First-principles data

α-cristobalite SiO2(101) with 4.9 single silanols per nm², band of the bend of CH bonded to two C and Hf (mixed with the C-C stretch of CH bonded to two C and Hf; the 3rd highest in wavenumber of 5 such; 8 modes per cell) at the reacting site after the step O-Hf(C5H5)2Cl* + H2O → O-Hf(C5H5)2(OH)* + HCl (earlier: HfCp2Cl2 binds at O-H and loses Cl as HCl), 1.6 nm² cell; DFT-PBEsol (remark: not checked against measurements; another conformer than in r2SCAN+rVV10; the product may have lower forms; rough, from few k-points); per-cell infrared absorption intensity summed over x and y in the surface plane 57 km/mol
β-Si₃N₄(0001) (NH₂: 6.0 nm⁻², NH: 6.0 nm⁻²), band of the antisymmetric C-H stretch of CH2 bonded to two C (mixed with the antisymmetric C-H stretch of CH3 bonded to C; one mode per cell) at the reacting site after the step N-H* + Si(nPr)(OMe)3 → N-Si(nPr)(OMe)2* + MeOH, cell area 1.5 nm²; r2SCAN+rVV10 (remark: not checked against measurements; the product may have lower forms); IR band intensity per simulation cell (electric field along the surface normal) 2.6 km/mol